{"compound": "NbPd6Pt2", "space_group": "C2/m", "method": "r2SCAN meta-GGA", "incompressibility [GPa]": 211}
{"compound": "La₂RuOsP₂O₂", "space_group": "P4̄m2", "method": "r2SCAN meta-GGA", "Os–P nearest-neighbor distance [Å]": 2.33, "Ru–P nearest-neighbor distance [Å]": 2.33, "La–O nearest-neighbor distance [Å]": 2.37}
{"compound": "Y₄InC₂Bi", "space_group": "P6̄m2", "method": "r2SCAN meta-GGA", "yttrium 4d occupation number per atom": 1.9, "indium 5s occupation number per atom": 1.3, "barycentre of the filled part of the In 5s band referenced to the Fermi energy [eV]": -4.85, "indium 5p occupation number per atom": 2.2, "barycentre of the filled part of the In 5p band referenced to the Fermi energy [eV]": -1.34, "carbon 2p occupation number per atom": 3.4}
{"compound": "C8H14Cl2N10", "space_group": "P-1", "method": "r²SCAN+rVV10", "EFG tensor eigenvalue V_zz for Cl [×10²¹ V/m²]": 1.61, "η of the EFG at Cl": 0.92, "Cl quadrupolar coupling constant C_Q (absolute value) [MHz]": 3.19, "position of the highest-frequency peak in the chlorine NQR spectrum [MHz]": 1.81}
{"compound": "Hf₂ZrBi", "space_group": "P4/mmm", "method": "r2SCAN meta-GGA", "ρλ along the worst axis [×10⁻¹⁶ Ω m²]": 14.7}
{"compound": "In₃Ga₈", "space_group": "Immm", "method": "r2SCAN meta-GGA", "volume-specific absorption cross-section σ_abs/V of a small sphere in H₂O (400–700 nm) [μm²/μm³]": 6.6, "volume-specific absorption cross-section σ_abs/V of a small sphere in H₂O (700–1350 nm) [μm²/μm³]": 2.3}
{"compound": "Mg₅WIr₆", "space_group": "Immm", "method": "r2SCAN meta-GGA", "ε″ (interband, 0.5 eV)": 34, "ε″ (interband, 0.75 eV)": 23, "ε″ (interband, 1 eV)": 25, "ε″ (interband, 1.25 eV)": 29, "ε″ (interband, 1.5 eV)": 25, "ε″ (interband, 2 eV)": 21}
{"compound": "C₄H₈CaO₁₀P₂", "space_group": "P2/c", "method": "r²SCAN+rVV10", "effective DOS N_v (T = 300 K) [per cm³]": 2.7e+21, "energy spacing of the two uppermost valence bands [eV]": 0.00}
{"compound": "Ca2MnP2", "space_group": "Ibam", "method": "r²SCAN shifted to the HSE06 gap", "calculated absorption edge offset above E_g [eV]": 0.30, "E_onset (direct absorption, α = 10/μm) [eV]": 2.42, "absorption coefficient at 589 nm from direct transitions [per μm]": 0.030, "maximum theoretical PV efficiency for a 0.5-micrometer-thick absorber (direct absorption only) [%]": 15.2}
{"compound": "La₈As₃TeSe₄", "space_group": "R3̄m", "method": "r²SCAN+rVV10", "elastic stiffness C11 [GPa]": 122, "elastic stiffness C12 [GPa]": 37.7, "elastic stiffness C13 [GPa]": 55.1, "elastic stiffness C33 [GPa]": 101, "elastic stiffness C44 [GPa]": 59.7, "elastic stiffness C14 [GPa]": -25.1}
{"compound": "BaSrNi₃", "space_group": "P3m1", "method": "r²SCAN + SOC", "MAE/V [MJ/m³]": 0.034, "magnetocrystalline anisotropy energy [meV per magnetic atom]": 0.0091}
{"compound": "Mg₃NiPd₂Ga₃", "space_group": "P6̄2m", "method": "r2SCAN meta-GGA", "ρλ along the worst axis [×10⁻¹⁶ Ω m²]": 13.4}